{"compound": "K2 Mg1 Pa2 Se6", "space_group": "C2/m, no. 12", "method": "r2SCAN+rVV10", "potassium 3p occupation number per atom": 6.0, "centroid of the occupied K 3p PDOS (E_VBM = 0) [eV]": -14.63, "protactinium 6d occupation number per atom": 2.4, "protactinium 5f occupation number per atom": 1.8, "centroid of the occupied Pa 5f PDOS (E_VBM = 0) [eV]": -1.00, "selenium 4p occupation number per atom": 4.7}
{"compound": "Cs2YMg3F12", "space_group": "R-3m", "method": "DFT-r2SCAN", "ρλ along the worst axis [×10⁻¹⁶ Ω m²]": 620, "degree of spin polarization of the current [%]": -100}
{"compound": "C8H10Br3Cu2NO2", "space_group": "P-1, no. 2", "method": "r2SCAN+rVV10", "hole effective mass along the a axis [m₀]": 1.6}
{"compound": "Ag1 La1 Ni1 Si2", "space_group": "P4/nmm, no. 129", "method": "DFT-r2SCAN", "avg. Bader vol. (La) [Å3]": 20.4, "avg. Bader vol. (Ni) [Å3]": 14.9, "avg. Bader vol. (Ag) [Å3]": 19.1, "avg. Bader vol. (Si) [Å3]": 17.2}
{"compound": "Ce2 Sb1", "space_group": "I4/mmm, no. 139", "method": "r2SCAN+rVV10", "E_f [eV/atom]": -0.96}
{"compound": "K1 Mn1 Na2 S4", "space_group": "I-42m, no. 121", "method": "r2SCAN+rVV10", "magnetization M [Bohr magnetons per atom]": 0.00}
{"compound": "Ir1 La1 Ni1", "space_group": "P-6m2, no. 187", "method": "DFT-r2SCAN", "ρλ along the worst axis [×10⁻¹⁶ Ω m²]": 53.0}
{"compound": "MnFe4IrSi2", "space_group": "P-4m2", "method": "DFT-r2SCAN", "ρλ along the worst axis [×10⁻¹⁶ Ω m²]": 16.0, "degree of spin polarization of the current [%]": 60}
{"compound": "Ag1 Al7 La2", "space_group": "P-4m2, no. 115", "method": "DFT-r2SCAN", "hyperbolic bandwidth [eV]": 0.00, "absorptive part ε_2 of the interband dielectric function averaged from 800 to 2500 nm": 47}
{"compound": "In2 Mn1 S2 Se2", "space_group": "C2, no. 5", "method": "r2SCAN+rVV10", "m_e* [m₀]": 0.27}
{"compound": "F2 O2 Tl1 V1", "space_group": "P21/m, no. 11", "method": "DFT-r2SCAN", "valence-band separation E_v1 − E_v2 [eV]": 0.00}
{"compound": "C6 Cu1 Fe1 N6 Rb2", "space_group": "I4/mmm, no. 139", "method": "DFT-r2SCAN", "VBM offset between the two spin channels [eV]": 0.02, "opposite-spin conduction band edge above the CBM [eV]": 3.06}